First-principles data

r2SCAN+D3(BJ)-ATM run on In₄AgCuAu (space group P1, No. 1) (remark: doubtful: it includes the strain energy of another functional's geometry) finished: energy relative to the composition-weighted average of AuAg₂In₄ and AuCu₂In₄ in their C2/m forms = 16.06 meV/atom